Simulation summary

SnSr6GeO2 [#123] by DFT-PBEsol → lattice constant a 7.138 Å, lattice constant c 5.042 Å, density 4.843 g/cm³, mean distance to the nearest neighbour 2.729 Å, mean distance from Sr to its 2 nearest neighbours 2.523 Å
Al3Lu [#194], (0001) surface, thickness t = 4.6 Å by DFT-r2SCAN → mean distance to the nearest neighbour 2.724 Å, distance between the film's outermost nuclei 2.348 Å, shortest distance between two atoms 2.674 Å
Ga2Li3 [#166], (0001) surface, thickness t = 9.2 Å by DFT-r2SCAN → density of states within about 0.2 eV of the Fermi level 0.447 states/eV per atom
ZnSnS2 [#160], two-dimensional crystal, layer count 1 by GLLB-SC → computed smallest direct gap 3.284 eV